Calculated properties

HfB2 [P6/mmm], dissolved Nb, rich limits set by the pure elements or spontaneous vacancies, ignoring other compounds by optB86b-vdW on r2SCAN geometries (remark: the same calculation in r2SCAN missed its lab check; may not be converged with the cell's size; this route is in doubt) → equilibrium activation energy Q for diffusion via Hf vacancies in the Hf-rich limit, measured from its lowest-energy site 11.41 eV, equilibrium activation energy Q for diffusion via Hf vacancies in the B-rich limit, measured from its lowest-energy site 8.29 eV
HfN [Fm-3m], dissolved Sn, rich limits set by the pure elements or spontaneous vacancies, ignoring other compounds by optB86b-vdW on r2SCAN geometries (remark: the same calculation in r2SCAN missed its lab check) → equilibrium activation energy Q for diffusion via Hf vacancies in the Hf-rich limit, measured from its lowest-energy site 5.45 eV, equilibrium activation energy Q for diffusion via N vacancies in the Hf-rich limit, measured from its lowest-energy site 4.01 eV, equilibrium activation energy Q for diffusion via Hf vacancies in the N-rich limit, measured from its lowest-energy site 3.79 eV, equilibrium activation energy Q for diffusion via N vacancies in the N-rich limit, measured from its lowest-energy site 8.99 eV